## trigonal K2Sr2Ge2O7 (space group P-3, no. 147)
MACE-MPA-0 (machine-learned potential) results
volume: 19.7 Å3/atom

## rhombohedral La4Ga2Al (space group R-3m, no. 166)
r2SCAN+D3(BJ) results
volume: 28.9 Å3/atom